When the removal of one surface atom as GaH2(g) on H adsorbed on clean GaAs(110), coverage 13.3 nm⁻² (simulation cell with a 1.35 nm² cross-section parallel to the surface) is calculated with RPBE//r2SCAN+rVV10 (remark: not checked against measurements; a rebuilt layer, which a real surface needn't reach; an upper bound), the removal energy at the easiest site found, with any ligands taken from the surface is 2.81 eV.
When the removal of one surface atom as SiI2(g) on I/Si(100), coverage 6.8 I nm⁻², adsorbed on the clean p(2×2) buckled-dimer reconstruction (simulation cell with a 1.18 nm² cross-section parallel to the surface) is calculated with HSE06//r2SCAN+rVV10 (remark: not checked against measurements; an upper bound), the removal energy at the easiest site found, with any ligands taken from the surface is 4.44 eV.
We ran r2SCAN+rVV10 on the removal of one surface atom as GeH(g) on Ge(111), with one H on each top Ge atom, after adsorbing 14.4 O per nm² (1.25 nm² cell) (remark: not checked against measurements; a rebuilt layer, which a real surface needn't reach; an upper bound) and found that its removal energy at the easiest site found, with any ligands taken from the surface is 4.63 eV.
We ran RPBE//r2SCAN+rVV10 on the removal of one surface atom as H2O(g) on amorphous Si₂N₂O with NH₂ (1.7 nm⁻²), OH (3.4 nm⁻²) and NH (3.4 nm⁻²), after adsorption of HF at 5.1 nm⁻² (simulation cell with a 1.18 nm² cross-section parallel to the surface) (remark: not checked against measurements; a rebuilt layer, which a real surface needn't reach; an upper bound; one patch of a glass that a learned potential made; the starting surface has a lower form) and found that its removal energy at the easiest site found, with any ligands taken from the surface is 0.79 eV.